Simulation summary

Calculations on In1 Se5 Sn4 [Immm] with r2SCAN+rVV10 yield a plasma frequency of 2.57 eV, a rms Fermi velocity of 6.29 ×10⁵ m/s, a resistivity times mean free path of 48.9 ×10⁻¹⁶ Ω m², a lowest plasma frequency of 2.40 eV, a highest plasma frequency of 2.79 eV and a resistivity times mean free path along best axis of 38.9 ×10⁻¹⁶ Ω m².

With DFT (r2SCAN), we obtain for LaRu4P3 [P4/mmm] a plasma frequency of 4.19 eV, a rms Fermi velocity of 4.21 ×10⁵ m/s, a resistivity times mean free path of 13.5 ×10⁻¹⁶ Ω m², a lowest plasma frequency of 3.78 eV, a highest plasma frequency of 4.38 eV and a resistivity times mean free path along best axis of 12.6 ×10⁻¹⁶ Ω m².

With r2SCAN+U, we obtain for La1 Ni2 O8 Sr3 [Amm2] a plasma frequency of 2.39 eV, a rms Fermi velocity of 6.41 ×10⁵ m/s, a resistivity times mean free path of 57.7 ×10⁻¹⁶ Ω m², a lowest plasma frequency of 0.44 eV, a highest plasma frequency of 2.95 eV and a resistivity times mean free path along best axis of 38.0 ×10⁻¹⁶ Ω m².

With DFT (r2SCAN), we obtain for Mg2RhAl4Ge2 [I4/mmm] a plasma frequency of 3.36 eV, a rms Fermi velocity of 7.36 ×10⁵ m/s, a resistivity times mean free path of 34.8 ×10⁻¹⁶ Ω m², a lowest plasma frequency of 1.81 eV, a highest plasma frequency of 3.91 eV and a resistivity times mean free path along best axis of 26.2 ×10⁻¹⁶ Ω m².